compound; space group; system; theory; remark; result; expt.
monoclinic Mg3SSe2; Pm; -; HSE06; -; "hole mass (harmonic mean over directions) 0.652 m_e; energy of mixing from MgSe and MgS in the R3m structure 6.093 meV/atom"; -
Ca3Au4Zn2In2; P-3m1; neutral Au-on-In antisite, 33-atom cell, from the pure elements; SevenNet-0 (machine-learned potential); -; defect formation energy 0.20 eV; -
AuGa2; Fm-3m; (111) surface, 14.0 Å film; WC; -; calculated band gap 0.00 eV; bulk AuGa2 (CaF2 type, Fm-3m): band gap = 0 eV (a metal, no gap)
rhombohedral MgSe5Te2Zn6; R3m; neutral selenium monovacancy (V_Se) (site 5 of 5), 42-atom host supercell; HSE06; -; "calculated widest gap near the Fermi level 1.194 eV; calculated gap between filled and empty levels 1.194 eV"; -
hexagonal Cu3Mg2P; P6_3/mmc; cadmium at the magnesium position (Cd_Mg), sublattice concentration 1/12; r2SCAN+D3(BJ); -; substitution energy 0.68 eV; -
rhombohedral KO3Ru; R-3; neutral ruthenium monovacancy (V_Ru), 70-atom host supercell; TM; doubtful: the cells may differ in a second way, such as a distortion that only some of them made, so their differences needn't come from the stated change; density of states within about 0.4 eV of the Fermi level 0.407 states/eV per atom; -
Sc6Al2CO; Fm-3m; Si substituting for Al, 1 in 8; SG4; -; density of states within about 0.4 eV of the Fermi level 0.477 states/eV per atom; -
PdAgZnIn; F-43m; -; HSE06; -; calculated band gap 0.00 eV; -
Cd8S7Se; P3m1; neutral S vacancy (site 5 of 7), 48-atom cell; r2SCAN-L; -; "calculated widest gap near the Fermi level 1.223 eV; calculated gap between filled and empty levels 1.223 eV"; -
InAl2P2Sb; P3m1; -; PBEsol; -; density of states within about 0.4 eV of the Fermi level 0.168 states/eV per atom; -
rhombohedral Cr5Fe3Mn3Si5; R3m; -; PBEsol; doubtful; "density of states within about 0.4 eV of the Fermi level 0.894 states/eV per atom; spin polarisation near the Fermi level 43.26 %; shear modulus (Hill average) 72.66 GPa; Young's modulus (Hill average) 194.6 GPa; highest zone-centre vibration of the computed cell 421.8 cm⁻¹; largest spin moment on one atom 2.063 μB"; -
orthorhombic K2PdSe2; Immm; neutral selenium-on-palladium antisite defect (Se_Pd), 35-atom host supercell; HSE06; -; "mean outward shift of the defect site's first shell of neighbours 0.174 Å; largest shift of a host atom 0.176 Å"; -
cubic Au2CaIn; Fm-3m; cadmium at the gold position (Cd_Au), sublattice concentration 1/16; r²SCAN; -; "lattice constant a 7.007 Å; mean distance from the doped site to its 8 nearest neighbours 3.114 Å; change in volume per atom 0.898 %"; -
monoclinic C2OTi3; C2/m; vanadium at the titanium position (site 1 of 2), sublattice concentration 1/18; r2SCAN+SOC; doubtful: it includes the strain energy of another functional's geometry; substitution energy 1.20 eV; -
IrCoNi4Al6; Fmm2; -; r2SCAN+SOC; -; density of states within about 0.4 eV of the Fermi level 0.472 states/eV per atom; -
Ga2SSe; -; arsenic at the sulfur position (As_S) in a sheet, sublattice concentration 1/8; PBEsol+D3; -; electron affinity 5.32 eV; -